DFT results

GGA-PBEsol run on Ta₂WFe (P4/mmm, No. 123), alternating spin-up and spin-down (100) planes finished: electronic DOS in a window of about ±0.4 eV centered on the Fermi energy = 0.788 states/eV per atom, largest single-site spin moment (m_max) = 0.583 μ_B, energy relative to the ferromagnetically initialized state = 29.58 meV per Fe atom
HSE06+D3(BJ) run on TaNb₂MoS₈ (Pmm2, No. 25), +1% strain applied along the [100] axis finished: electronic DOS in a window of about ±0.4 eV centered on the Fermi energy = 0.376 states/eV per atom
r²SCAN run on MnFe₅CoGe (Pm, No. 6) finished: electronic DOS in a window of about ±0.4 eV centered on the Fermi energy = 0.517 states/eV per atom, near-EF spin polarization = -21.98 %, largest single-site spin moment (m_max) = 3.258 μ_B
GGA-PBEsol run on MnCo₃Ga₂ (P-3m1, No. 164), +1.2% strain applied along the [1-100] axis finished: electronic DOS in a window of about ±0.4 eV centered on the Fermi energy = 0.660 states/eV per atom, largest single-site spin moment (m_max) = 2.804 μ_B, E(ε) − E(0) = 0.998 meV/atom, uniaxial stress (tension positive) = 2.457 GPa
r²SCAN run on La₂NiAs (Pnma, No. 62) finished: electronic DOS in a window of about ±0.4 eV centered on the Fermi energy = 0.705 states/eV per atom, isotropic shear modulus μ (Hill approximation) = 30.05 GPa, E_VRH = 77.83 GPa, ν_VRH = 0.295, vL (polycrystal) = 3.876 km/s, transverse acoustic velocity vT in polycrystalline form = 2.089 km/s
r²SCAN run on CoRu₂Ni₃GeSi₅ (P4mm, No. 99) finished: electronic DOS in a window of about ±0.4 eV centered on the Fermi energy = 0.454 states/eV per atom
GGA-PBEsol run on TiAg₆Al₅ (Cmmm, No. 65), +1.5% biaxial (001) strain at constant perpendicular cell length finished: electronic DOS in a window of about ±0.4 eV centered on the Fermi energy = 0.452 states/eV per atom, E(ε) − E(0) = 4.786 meV/atom, mean in-plane stress (negative in compression) = 3.034 GPa
r²SCAN run on TaNb5Mo6 (Immm), +1.5% biaxial strain in the (100) plane finished: electronic DOS in a window of about ±0.4 eV centered on the Fermi energy = 0.693 states/eV per atom, E(ε) − E(0) = 6.436 meV/atom, mean in-plane stress (negative in compression) = 4.285 GPa
r2SCAN+SOC run on Hf11Mo (Immm) finished: electronic DOS in a window of about ±0.4 eV centered on the Fermi energy = 1.081 states/eV per atom
r²SCAN run on PtNiGe₂ (Pm, No. 6), +2.4% biaxial (100) strain at constant perpendicular cell length finished: electronic DOS in a window of about ±0.4 eV centered on the Fermi energy = 0.313 states/eV per atom, E(ε) − E(0) = 17.20 meV/atom, mean in-plane stress (negative in compression) = 7.426 GPa
HSE run on In₄Ga₂N₃As₃ (P-4m2, No. 115) finished: electronic DOS in a window of about ±0.4 eV centered on the Fermi energy = 0.098 states/eV per atom
r²SCAN run on ZrNbGaC (P-6m2), P-6m2 order with 33% unlike pairs finished: electronic DOS in a window of about ±0.4 eV centered on the Fermi energy = 0.334 states/eV per atom
r²SCAN run on Mg₄La₂AuAg (Amm2, No. 38) finished: electronic DOS in a window of about ±0.4 eV centered on the Fermi energy = 0.596 states/eV per atom
r2SCAN+D3(BJ) run on C12H12Cl4AuN2 (P-1), at 0.5 GPa finished: electronic DOS in a window of about ±0.4 eV centered on the Fermi energy = 0.117 states/eV per atom
r²SCAN run on Y2Co4SiGe (Amm2), spins ferromagnetic finished: electronic DOS in a window of about ±0.4 eV centered on the Fermi energy = 0.561 states/eV per atom, near-EF spin polarization = -18.11 %, largest single-site spin moment (m_max) = 1.349 μ_B
AM05 run on Si3GeSn2 (P3m1), -2% biaxial strain in the (0001) plane finished: electronic DOS in a window of about ±0.4 eV centered on the Fermi energy = 0.188 states/eV per atom
r2SCAN+rVV10 run on FeBiO₄ (I4₁/a, No. 88), at a pressure of 6 GPa finished: electronic DOS in a window of about ±0.4 eV centered on the Fermi energy = 0.208 states/eV per atom, near-EF spin polarization = 34.85 %, largest single-site spin moment (m_max) = 2.768 μ_B
HISS run on ZrNbMo₂Cr₄C₄ (I4mm, No. 107) finished: electronic DOS in a window of about ±0.4 eV centered on the Fermi energy = 0.427 states/eV per atom
DFT-LDA run on NiCo3Si8 (Cmmm), -1.6% biaxial strain in the (001) plane finished: electronic DOS in a window of about ±0.4 eV centered on the Fermi energy = 0.268 states/eV per atom, E(ε) − E(0) = 6.941 meV/atom, mean in-plane stress (negative in compression) = -5.840 GPa
LDA+U run on Au6Si2O7 (C2/m) finished: electronic DOS in a window of about ±0.4 eV centered on the Fermi energy = 0.143 states/eV per atom
DFT-LDA run on TaSn₃SSe₇ (P3m1, No. 156), +1% biaxial (0001) strain at constant perpendicular cell length finished: electronic DOS in a window of about ±0.4 eV centered on the Fermi energy = 0.234 states/eV per atom
GGA-PBEsol run on Cr₄CoGaS₈ (F-43m, No. 216) (remark: doubtful) finished: electronic DOS in a window of about ±0.4 eV centered on the Fermi energy = 0.474 states/eV per atom, near-EF spin polarization = 50.76 %, largest single-site spin moment (m_max) = 2.658 μ_B
r²SCAN run on SrLa₂Pd₉ (R-3m, No. 166), at a pressure of 8 GPa finished: electronic DOS in a window of about ±0.4 eV centered on the Fermi energy = 0.487 states/eV per atom
DFT-LDA run on PtTeSe (P-3m1, No. 164) finished: electronic DOS in a window of about ±0.4 eV centered on the Fermi energy = 0.379 states/eV per atom